Computed values

Sr2BiNbO6 (space group Pmm2), at 4 GPa; DFT-PBEsol; lattice parameter a: 3.960 Å; unit-cell parameter b: 7.665 Å; lattice parameter c: 5.163 Å; crystal density: 6.073 g/cm3; ⟨d$_{NN}$⟩: 2.074 Å; shortest center-to-vertex distance in the Sr coordination polyhedron: 2.366 Å
A15 PtV$_3$ (space group Pm$\bar{3}$n), (110) in-plane biaxial strain of +1.5%; SevenNet-0 (machine-learned potential); elastic strain energy: 0.128 meV atom⁻¹; average in-plane stress (tensile positive): 2.284 GPa
A-type Y$_2$O$_3$, +3% biaxial (11$\bar{2}$0) strain at constant perpendicular cell length; DFT-PBE; calculated minimum direct energy gap: 4.091 eV; vs measured: unstrained Y2O3 (Ia-3): band gap = 5.6 eV (approximate value)
WAsBr, 2D sheet, +0.5% in-plane biaxial strain; rev-vdW-DF2 (remark: doubtful); CBM depth below vacuum: 5.00 eV